Calculated properties

SrPbTi2O6 (No. 123), under 12 GPa
functional: DFT-PBE
remark: doubtful
mean electron mass: 0.62 electron masses

half-Heusler MgPtSb (F-43m)
functional: DFT (LDA)
density of states within about 0.2 eV of the Fermi level: 0.403 states/eV per atom
mean Fermi velocity: 8.178 10⁵ m/s

Mg4VN4 (No. 215), biaxial ε∥ = +1.2%, (001) plane
functional: DFT-PBEsol
density: 3.060 g/cm³
mean distance to the nearest neighbour: 2.055 Å
shortest distance from N to its first shell of neighbours: 2.005 Å
longest distance from N to its first shell of neighbours: 2.155 Å
strain normal to the (001) plane: -0.720 %

ordered GaTe0.5S0.5 (No. 187), biaxial ε∥ = +1.5%, (0001) plane
functional: PBE+D3(BJ)
lattice constant a: 3.907 Å
lattice constant c: 15.80 Å
density: 4.754 g/cm³
mean distance to the nearest neighbour: 2.485 Å
shortest distance from S to its first shell of neighbours: 2.440 Å
longest distance from S to its first shell of neighbours: 2.440 Å

SnReSe4 (No. 156)
functional: rev-vdW-DF2
density of states within about 0.2 eV of the Fermi level: 0.500 states/eV per atom
spin polarisation near the Fermi level: 53.40 %
largest spin moment on one atom: 0.836 μB

Ga4B2N3Sb3 (No. 8)
functional: PET-MAD-S 1.6 (machine-learned potential)
remark: without LO-TO splitting
top optical phonon: 1622 cm⁻¹

ordered ZnS0.75Se0.25 (No. 156), biaxial ε∥ = +1.5%, (0001) plane
functional: Stillinger-Weber (force field)
energy relative to the unstrained cell: 3.589 meV/atom
mean in-plane stress, positive in tension: 1.885 GPa

SrHfMn2Ga10 (No. 47), biaxial ε∥ = +2.4%, (001) plane
functional: DFT (LDA)
density of states within about 0.4 eV of the Fermi level: 0.626 states/eV per atom
energy relative to the unstrained cell: 11.89 meV/atom
mean in-plane stress, positive in tension: 4.500 GPa

InGaAl2N4 (P-4m2)
functional: DFT-r2SCAN
volume: 11.8 Å³ per atom

Heusler VFe2Al, biaxial ε∥ = +1%, (110) plane
functional: WC
remark: without LO-TO splitting
top optical phonon: 395 cm⁻¹

half-Heusler NiZnSb
functional: rSCAN
computed band gap: 0.00 eV

FeB-type TiSi (Pnma), -3.6% uniaxial strain along [100], other dimensions held
functional: DFT (LDA)
density of states within about 0.2 eV of the Fermi level: 0.285 states/eV per atom
energy relative to the unstrained cell: 15.52 meV/atom
uniaxial stress, positive in tension: -9.647 GPa

Ga2AlSbAs2 (No. 8), biaxial ε∥ = -1%, (001) plane
functional: AM05
computed smallest direct gap: 0.585 eV

Mo2Cr2CN3 (P-6m2), P-6m2 order with 20% unlike pairs
functional: DFT-PBEsol
density of states within about 0.4 eV of the Fermi level: 0.519 states/eV per atom
energy relative to the P3m1 order: -0.470 meV/atom

Li2Sn2C3 (No. 160), biaxial ε∥ = +1.6%, (0001) plane
functional: DFT-PBEsol
density of states within about 0.2 eV of the Fermi level: 0.349 states/eV per atom
energy relative to the unstrained cell: 4.123 meV/atom
mean in-plane stress, positive in tension: 3.104 GPa

BaAlGaO3H2 (No. 190)
functional: AM05
remark: doubtful: it includes the strain energy of another functional's geometry
energy of formation: -1.73 eV per atom